Calculated properties

1. AlAuNb4C2 (space group P-6m2): PBEsol (remark: without LO-TO splitting) highest optical phonon frequency at Γ 657 cm^-1
2. HgTl2Se2 (space group Pbam), (010) surface, slab thickness = 17.1 Å: r²SCAN nearest-neighbor distance averaged over all atoms 2.709 Å, film thickness measured between the outermost atomic centers 15.65 Å, closest atom–atom distance 2.438 Å
3. Cd3PbSe4 (space group Pm): PBEsol heat of formation -0.47 eV per atom
4. Zn6Ni5Mn (space group Immm), (001) surface, slab thickness = 5.6 Å: HSE06 near-Fermi-level density of states (DOS, window half-width ≈ 0.2 eV) 0.295 states/eV per atom, spin polarisation near the Fermi level -20.00 %, maximum atom-resolved spin moment 4.057 μ_B
5. GaCu2Ni3 (space group C2/m): SevenNet-l3i5 (machine-learned potential) (remark: doubtful) average volume per atom 11.4 Å3/atom
6. Au2BrI (space group P42cm): rVV10 heat of formation -0.28 eV per atom
7. HfTi2Se6 (space group P-31m), sheet, 2 layers: r²SCAN+D3(BJ) ionization potential 5.46 eV
8. monoclinic InVO4 (space group C2/m), P substituting for O (site 1 of 5), 1 in 32: GAM (remark: doubtful: it includes the strain energy of another functional's geometry) substitution energy 5.70 eV